Computed values

PBEsol run on ZrHfS₄, 2D form (remark: doubtful) finished: electron effective mass = 0.45 m_e